First-principles data

| Compound | System | Method | Remark | Thermochemical threshold energy at 0 K [eV] |
|---|---|---|---|---|
| gas-phase dissociative electron attachment e⁻ + InMe(iBu) → In(iBu)⁻ + CH3 | - | PBE0-D3(BJ)//ωB97X-D3(BJ) | not checked against measurements | 0.86 |
| gas-phase dissociative electron attachment e⁻ + Rh(MeCp)(cod) → Rh(MeCp)⁻ + cod | cod: 1,5-cyclooctadiene | ωB97M-V//ωB97X-D3(BJ) | not checked against measurements | 2.96 |
| gas-phase dissociative ionization e⁻ + ZnH(tBu) → Zn(tBu)⁺ + H + 2 e⁻ | - | PBE0-D3(BJ)//ωB97X-D3(BJ) | not checked against measurements | 9.58 |
| ionizing collision of an electron with a free CBr3I molecule producing CBr3 + I⁺ + 2e | - | B2GP-PLYP-D3(BJ)//ωB97X-D3(BJ) | this method's mean absolute error is over its lab check's limit | 11.95 |
| electron-attachment-induced fragmentation of vapor-phase RuCl(NH2) into Ru(NH2)⁻ and neutral Cl | - | ωB97M-V//ωB97X-D3(BJ) | not checked against measurements; a ground state's spin is unsure; spin-contaminated | 3.30 |
| gas-phase dissociative electron attachment e⁻ + c-C4H6F2 → C4H6F⁻ (SMILES F[C]1CCC1) + F | parent molecule: 1,1-difluorocyclobutane | PBE0-D3(BJ)//ωB97X-D3(BJ) | not checked against measurements | 4.92 |
| the gas-phase dissociative ionization e⁻ + Si(nBu)Cl3 → Si(nBu)Cl2 + Cl⁺ + 2 e⁻ | - | ωB97M-V//ωB97X-D3(BJ) | not checked against measurements | 17.87 |
| dissociative ionization of gaseous GaCl2(OCH2CF3) by electron impact to give GaCl2, rearranged OCH2CF3⁺ and 2 outgoing electrons | - | ωB97M-V//ωB97X-D3(BJ) | not checked against measurements | 11.54 |
| the gas-phase dissociative ionization e⁻ + Mo(O)MeCl → MoOCl + CH3⁺ + 2 e⁻ | - | CCSD(T)//ωB97X-D3(BJ) | not checked against measurements; some of this molecule's thresholds have a large triples correction | 12.57 |
| ionizing collision of an electron with a free CHFBr2 molecule producing CFBr2 + H⁺ + 2e | - | CCSD(T)//ωB97X-D3(BJ) | - | 17.72 |
| the gas-phase ion-pair formation e⁻ + ZnMe(OH) → Zn(OH)⁻ + CH3⁺ + e⁻ | - | PBE0-D3(BJ)//ωB97X-D3(BJ) | not checked against measurements | 11.66 |
| CFClI + H⁻ channel of DEA to gaseous CHFClI | - | ωB97M-V//ωB97X-D3(BJ) | not checked against measurements | 3.30 |
| the gas-phase dissociative ionization e⁻ + PCl2(OEt) → PCl2⁺ + OEt + 2 e⁻ | - | B2GP-PLYP-D3(BJ)//ωB97X-D3(BJ) | not checked against measurements; a structure keeps a stray imaginary mode | 12.33 |
| gas-phase ion-pair formation e⁻ + RuCpCl → RuCp⁺ + Cl⁻ + e⁻ | - | r2SCAN-D4//ωB97X-D3(BJ) | not checked against measurements | 7.25 |
| ionizing collision of an electron with a free GaF2I molecule producing GaF2 + I⁺ + 2e | - | ωB97M-V//ωB97X-D3(BJ) | not checked against measurements | 13.15 |
| the gas-phase ion-pair formation e⁻ + IrCp(CO)(OH2) → IrCp(CO)⁻ + H2O⁺ + e⁻ | - | PBE0-D3(BJ)//ωB97X-D3(BJ) | not checked against measurements | 11.64 |
| the gas-phase ion-pair formation e⁻ + Mo(CO)3(PMe3) → Mo(CO)3⁻ + PMe3⁺ + e⁻ | - | B2GP-PLYP-D3(BJ)//ωB97X-D3(BJ) | not checked against measurements | 8.35 |
| electron-induced dipolar dissociation of gaseous Si(SiH3)F into F⁻ and Si(SiH3)⁺ | - | ωB97M-V//ωB97X-D3(BJ) | not checked against measurements | 10.19 |
| electron-attachment-induced fragmentation of vapor-phase WCl3(OH) into WCl2(OH)⁻ and neutral Cl | - | B2GP-PLYP-D3(BJ)//ωB97X-D3(BJ) | not checked against measurements; a ground state's spin is unsure | 2.52 |
| gas-phase negative-ion formation process RuCl + e⁻ → Cl + Ru⁻ | - | CCSD(T)//ωB97X-D3(BJ) | not checked against measurements; includes a large, rough spin-orbit shift; an atom's spin-orbit lowering may be too small | 2.61 |
| the gas-phase ion-pair formation e⁻ + HfH2Cl → HfHCl⁺ + H⁻ + e⁻ | - | B2GP-PLYP-D3(BJ)//ωB97X-D3(BJ) | not checked against measurements | 9.74 |
| gas-phase dissociative electron attachment e⁻ + MoCl3(PMe3)2 → MoCl3(PMe3)⁻ + PMe3 | - | B2GP-PLYP-D3(BJ)//ωB97X-D3(BJ) | not checked against measurements | -0.44 |
| gas-phase dissociative electron attachment e⁻ + Ti(MeCp)Cl3 → Ti(MeCp)Cl2 + Cl⁻ | - | ωB97M-V//ωB97X-D3(BJ) | not checked against measurements | -0.15 |
| dissociative ionization of gaseous ZnO by electron impact to give Zn + O⁺ + 2 e⁻ | - | B2GP-PLYP-D3(BJ)//ωB97X-D3(BJ) | not checked against measurements; the neutral has a lower form | 14.71 |
| SnF2⁻ + NH2⁺ ion-pair channel of gas-phase SnF2(NH2) under electron impact | - | B2GP-PLYP-D3(BJ)//ωB97X-D3(BJ) | not checked against measurements | 11.00 |
| the gas-phase dissociative electron attachment e⁻ + GeBrI2 → GeI2⁻ + Br | - | PBE0-D3(BJ)//ωB97X-D3(BJ) | not checked against measurements | -0.11 |
| MoCl5⁻ formation through loss of neutral NH2 in DEA to gaseous MoCl5(NH2) | - | ωB97M-V//ωB97X-D3(BJ) | not checked against measurements; far from the other functionals | -3.16 |
| ionizing collision of an electron with a free CF3CH2OCF2CHF2 molecule producing CHF2CF2OCHCF3 + H⁺ + 2e | parent molecule: 1,1,2,2-tetrafluoroethyl 2,2,2-trifluoroethyl ether | ωB97M-V//ωB97X-D3(BJ) | - | 17.69 |
| AlH2⁻ + NH3⁺ ion-pair channel of gas-phase AlH2(NH3) under electron impact | - | ωB97M-V//ωB97X-D3(BJ) | not checked against measurements | 9.93 |
| gas-phase dissociative electron attachment e⁻ + Si(OH)(OtBu) → Si(OH)⁻ + OtBu | - | r2SCAN-D4//ωB97X-D3(BJ) | not checked against measurements | 4.04 |
| electron-induced dipolar dissociation of gaseous InH3 into H⁻ and InH2⁺ | - | PBE0-D3(BJ)//ωB97X-D3(BJ) | not checked against measurements | 9.04 |
| dissociative ionization of gaseous MnBr(CO) by electron impact to give MnBr + CO⁺ + 2 e⁻ | - | CCSD(T)//ωB97X-D3(BJ) | not checked against measurements; spin-contaminated | 14.38 |